Calculated properties

collision theory for hard spheres 5 Å across run on gas-phase abstraction Ru(C2H5)Cp(CO)2 + F → Ru(CH3CH)Cp(CO)2 + HF (remark: not checked against measurements; no saddle was found, and the real rate may be far lower) finished: log10 of an upper bound on the rate constant in cm³ molecule⁻¹ s⁻¹ (100 °C, high-pressure limit) = -9.3, log10 of an upper bound on the rate constant in cm³ molecule⁻¹ s⁻¹ (200 °C, high-pressure limit) = -9.2, log10 of an upper bound on the rate constant in cm³ molecule⁻¹ s⁻¹ (300 °C, high-pressure limit) = -9.2, log10 of an upper bound on the rate constant in cm³ molecule⁻¹ s⁻¹ (400 °C, high-pressure limit) = -9.2
collision-limit rate theory on r2SCAN-D4//ωB97X-D3(BJ) run on vapor-phase conversion of Sc(CH3)2Br and Al(CH3)3 into Sc(CH3)3 and Al(CH3)2Br by exchange of ligands (remark: not checked against measurements; no saddle was found, and the real rate may be far lower; the pair may be trapped as a complex) finished: log10 of an upper bound on the rate constant in cm³ molecule⁻¹ s⁻¹ (100 °C, high-pressure limit) = -18.8, log10 of an upper bound on the rate constant in cm³ molecule⁻¹ s⁻¹ (200 °C, high-pressure limit) = -16.6, log10 of an upper bound on the rate constant in cm³ molecule⁻¹ s⁻¹ (300 °C, high-pressure limit) = -15.2, log10 of an upper bound on the rate constant in cm³ molecule⁻¹ s⁻¹ (400 °C, high-pressure limit) = -14.2
collision-limit rate theory on r2SCAN-D4//ωB97X-D3(BJ) run on vapor-phase conversion of CuI and AlH(CH3)2 into CuH and Al(CH3)2I by exchange of ligands (remark: not checked against measurements; no saddle was found, and the real rate may be far lower; the pair may be trapped as a complex) finished: log10 of an upper bound on the rate constant in cm³ molecule⁻¹ s⁻¹ (100 °C, high-pressure limit) = -9.5, log10 of an upper bound on the rate constant in cm³ molecule⁻¹ s⁻¹ (200 °C, high-pressure limit) = -9.6, log10 of an upper bound on the rate constant in cm³ molecule⁻¹ s⁻¹ (300 °C, high-pressure limit) = -9.6, log10 of an upper bound on the rate constant in cm³ molecule⁻¹ s⁻¹ (400 °C, high-pressure limit) = -9.6
collision-limit rate theory on PBE0-D3(BJ)//ωB97X-D3(BJ) run on gas-phase reaction Ti(NH2)3I + NH3 → Ti(NH2)4 + HI (remark: the same calculation in ωB97M-V missed its lab check on rates; no saddle was found, and the real rate may be far lower) finished: log10 of an upper bound on the rate constant in cm³ molecule⁻¹ s⁻¹ (100 °C, high-pressure limit) = -23.0, log10 of an upper bound on the rate constant in cm³ molecule⁻¹ s⁻¹ (200 °C, high-pressure limit) = -20.0, log10 of an upper bound on the rate constant in cm³ molecule⁻¹ s⁻¹ (300 °C, high-pressure limit) = -18.0, log10 of an upper bound on the rate constant in cm³ molecule⁻¹ s⁻¹ (400 °C, high-pressure limit) = -16.6
collision-limit rate theory on r2SCAN-D4//ωB97X-D3(BJ) run on the gas-phase protolysis Ir(hfac)(CO)2 + CH3OH → Ir(CH3O)(CO)2 + Hhfac, Hhfac: hexafluoroacetylacetone (enol), hfac: hexafluoroacetylacetonate (remark: the same calculation in ωB97M-V missed its lab check on rates; no saddle was found, and the real rate may be far lower) finished: log10 of an upper bound on the rate constant in cm³ molecule⁻¹ s⁻¹ (100 °C, high-pressure limit) = -26.5, log10 of an upper bound on the rate constant in cm³ molecule⁻¹ s⁻¹ (200 °C, high-pressure limit) = -22.5, log10 of an upper bound on the rate constant in cm³ molecule⁻¹ s⁻¹ (300 °C, high-pressure limit) = -19.8, log10 of an upper bound on the rate constant in cm³ molecule⁻¹ s⁻¹ (400 °C, high-pressure limit) = -18.0
collision-limit rate theory on CCSD(T)//ωB97X-D3(BJ) run on vapor-phase conversion of TaH3Br2 and AlH3 into TaH4Br and AlH2Br by exchange of ligands (remark: not checked against measurements; no saddle was found, and the real rate may be far lower; the pair may be trapped as a complex) finished: log10 of an upper bound on the rate constant in cm³ molecule⁻¹ s⁻¹ (100 °C, high-pressure limit) = -16.2, log10 of an upper bound on the rate constant in cm³ molecule⁻¹ s⁻¹ (200 °C, high-pressure limit) = -14.5, log10 of an upper bound on the rate constant in cm³ molecule⁻¹ s⁻¹ (300 °C, high-pressure limit) = -13.4, log10 of an upper bound on the rate constant in cm³ molecule⁻¹ s⁻¹ (400 °C, high-pressure limit) = -12.6
collision theory for hard spheres 5 Å across run on gas-phase insertion ScCp2Cl + SiH2 → Sc(SiH2Cl)Cp2 (remark: not checked against measurements; no saddle was found, and the real rate may be far lower; may be far slower at low pressure) finished: log10 of an upper bound on the rate constant in cm³ molecule⁻¹ s⁻¹ (100 °C, high-pressure limit) = -9.4, log10 of an upper bound on the rate constant in cm³ molecule⁻¹ s⁻¹ (200 °C, high-pressure limit) = -9.3, log10 of an upper bound on the rate constant in cm³ molecule⁻¹ s⁻¹ (300 °C, high-pressure limit) = -9.3, log10 of an upper bound on the rate constant in cm³ molecule⁻¹ s⁻¹ (400 °C, high-pressure limit) = -9.2
collision-limit rate theory on r2SCAN-D4//ωB97X-D3(BJ) run on gas-phase abstraction reaction Al(CH3CH(CH3)O)(CH3)2 + Cl → Al(CH3CH(CH2)O)(CH3)2 + HCl (remark: no saddle was found, and the real rate may be far lower; the pair may be trapped as a complex) finished: log10 of an upper bound on the rate constant in cm³ molecule⁻¹ s⁻¹ (100 °C, high-pressure limit) = -9.4, log10 of an upper bound on the rate constant in cm³ molecule⁻¹ s⁻¹ (200 °C, high-pressure limit) = -9.3, log10 of an upper bound on the rate constant in cm³ molecule⁻¹ s⁻¹ (300 °C, high-pressure limit) = -9.3, log10 of an upper bound on the rate constant in cm³ molecule⁻¹ s⁻¹ (400 °C, high-pressure limit) = -9.2
collision-limit rate theory on r2SCAN-D4//ωB97X-D3(BJ) run on gas-phase reaction Sc(CH3O)Cl2 + CH3OH → Sc(CH3O)2Cl + HCl (remark: the same calculation in ωB97M-V missed its lab check on rates; no saddle was found, and the real rate may be far lower; the pair may be trapped as a complex) finished: log10 of an upper bound on the rate constant in cm³ molecule⁻¹ s⁻¹ (100 °C, high-pressure limit) = -14.1, log10 of an upper bound on the rate constant in cm³ molecule⁻¹ s⁻¹ (200 °C, high-pressure limit) = -13.2, log10 of an upper bound on the rate constant in cm³ molecule⁻¹ s⁻¹ (300 °C, high-pressure limit) = -12.6, log10 of an upper bound on the rate constant in cm³ molecule⁻¹ s⁻¹ (400 °C, high-pressure limit) = -12.2
collision-limit rate theory on PW6B95-D3(BJ)//ωB97X-D3(BJ) run on vapor-phase conversion of InH2Cl and BH3 into InH3 and BH2Cl by exchange of ligands (remark: not checked against measurements; no saddle was found, and the real rate may be far lower) finished: log10 of an upper bound on the rate constant in cm³ molecule⁻¹ s⁻¹ (100 °C, high-pressure limit) = -13.0, log10 of an upper bound on the rate constant in cm³ molecule⁻¹ s⁻¹ (200 °C, high-pressure limit) = -12.2, log10 of an upper bound on the rate constant in cm³ molecule⁻¹ s⁻¹ (300 °C, high-pressure limit) = -11.7, log10 of an upper bound on the rate constant in cm³ molecule⁻¹ s⁻¹ (400 °C, high-pressure limit) = -11.3
collision-limit rate theory on CCSD(T)//ωB97X-D3(BJ) run on bimolecular gas-phase abstraction step Br + SiH(CH3)3 → Si(CH3)3 + HBr (remark: this method's rates of abstraction were about tenfold off measurements; no saddle was found, and the real rate may be far lower) finished: log10 of an upper bound on the rate constant in cm³ molecule⁻¹ s⁻¹ (100 °C, high-pressure limit) = -12.1, log10 of an upper bound on the rate constant in cm³ molecule⁻¹ s⁻¹ (200 °C, high-pressure limit) = -11.2, log10 of an upper bound on the rate constant in cm³ molecule⁻¹ s⁻¹ (300 °C, high-pressure limit) = -10.6, log10 of an upper bound on the rate constant in cm³ molecule⁻¹ s⁻¹ (400 °C, high-pressure limit) = -10.2
collision-limit rate theory on r2SCAN-D4//ωB97X-D3(BJ) run on gas-phase protolysis Ir(acac)(cod) + (CH3)3CNH2 → Ir((CH3)3CNH)(cod) + Hacac, Hacac: acetylacetone (enol), acac: acetylacetonate, cod: 1,5-cyclooctadiene (remark: the same calculation in ωB97M-V missed its lab check on rates; no saddle was found, and the real rate may be far lower) finished: log10 of an upper bound on the rate constant in cm³ molecule⁻¹ s⁻¹ (100 °C, high-pressure limit) = -29.2, log10 of an upper bound on the rate constant in cm³ molecule⁻¹ s⁻¹ (200 °C, high-pressure limit) = -24.9, log10 of an upper bound on the rate constant in cm³ molecule⁻¹ s⁻¹ (300 °C, high-pressure limit) = -22.1, log10 of an upper bound on the rate constant in cm³ molecule⁻¹ s⁻¹ (400 °C, high-pressure limit) = -20.1
collision-limit rate theory on PBE0-D3(BJ)//ωB97X-D3(BJ) run on vapor-phase conversion of TaH2F3 and AlH3 into TaH3F2 and AlH2F by exchange of ligands (remark: not checked against measurements; no saddle was found, and the real rate may be far lower; the pair may be trapped as a complex) finished: log10 of an upper bound on the rate constant in cm³ molecule⁻¹ s⁻¹ (100 °C, high-pressure limit) = -9.4, log10 of an upper bound on the rate constant in cm³ molecule⁻¹ s⁻¹ (200 °C, high-pressure limit) = -9.3, log10 of an upper bound on the rate constant in cm³ molecule⁻¹ s⁻¹ (300 °C, high-pressure limit) = -9.3, log10 of an upper bound on the rate constant in cm³ molecule⁻¹ s⁻¹ (400 °C, high-pressure limit) = -9.2
collision-limit rate theory on r2SCAN-D4//ωB97X-D3(BJ) run on gas-phase reaction In(CH3O)2F + CH3OH → In(CH3O)3 + HF (remark: the same calculation in ωB97M-V missed its lab check on rates; no saddle was found, and the real rate may be far lower) finished: log10 of an upper bound on the rate constant in cm³ molecule⁻¹ s⁻¹ (100 °C, high-pressure limit) = -16.0, log10 of an upper bound on the rate constant in cm³ molecule⁻¹ s⁻¹ (200 °C, high-pressure limit) = -14.8, log10 of an upper bound on the rate constant in cm³ molecule⁻¹ s⁻¹ (300 °C, high-pressure limit) = -14.0, log10 of an upper bound on the rate constant in cm³ molecule⁻¹ s⁻¹ (400 °C, high-pressure limit) = -13.5
collision-limit rate theory on ωB97M-V//ωB97X-D3(BJ) run on gas-phase ligand exchange NiH(tmeda)Cl + AlH3 → NiH2(tmeda) + AlH2Cl, tmeda: tetramethylethylenediamine (remark: not checked against measurements; no saddle was found, and the real rate may be far lower; a ground state's spin is unsure; needs a change of spin, so may be far slower; the pair may be trapped as a complex) finished: log10 of an upper bound on the rate constant in cm³ molecule⁻¹ s⁻¹ (100 °C, triplet path, high-pressure limit) = -9.4, log10 of an upper bound on the rate constant in cm³ molecule⁻¹ s⁻¹ (200 °C, triplet path, high-pressure limit) = -9.3, log10 of an upper bound on the rate constant in cm³ molecule⁻¹ s⁻¹ (300 °C, triplet path, high-pressure limit) = -9.3, log10 of an upper bound on the rate constant in cm³ molecule⁻¹ s⁻¹ (400 °C, triplet path, high-pressure limit) = -9.3
collision-limit rate theory on CCSD(T)//ωB97X-D3(BJ) run on the gas-phase protolysis ZrH2Cl2 + H2 → ZrH3Cl + HCl (remark: the same calculation in ωB97M-V missed its lab check on rates; no saddle was found, and the real rate may be far lower) finished: log10 of an upper bound on the rate constant in cm³ molecule⁻¹ s⁻¹ (100 °C, high-pressure limit) = -38.0, log10 of an upper bound on the rate constant in cm³ molecule⁻¹ s⁻¹ (200 °C, high-pressure limit) = -31.7, log10 of an upper bound on the rate constant in cm³ molecule⁻¹ s⁻¹ (300 °C, high-pressure limit) = -27.6, log10 of an upper bound on the rate constant in cm³ molecule⁻¹ s⁻¹ (400 °C, high-pressure limit) = -24.7